Computed values

| compound | symmetry | theory | V/N [A^3/atom] |
|---|---|---|---|
| GaAlS₃ | Cc | vdW-DF2 | 26 |
| GdNbO4 | C2/c | GGA-PBEsol | 12 |